| Formula | Symmetry | System | Method | Result |
|---|---|---|---|---|
| BaInAlO₄ (barium indium aluminum oxide) | I4mm, No. 107 | - | vdW-DF-cx | harmonic average of the effective mass of holes over crystal directions 1.642 m0 |
| RhCo7 | Fm-3m | +4.5% biaxial strain in the (001) plane, other dimensions held | SOGGA | average DOS within approximately ±0.2 eV of the Fermi level 1.274 states/eV per atom; spin polarization near the Fermi level -71.57 %; max. atomic spin moment m_s 1.834 Bohr magnetons |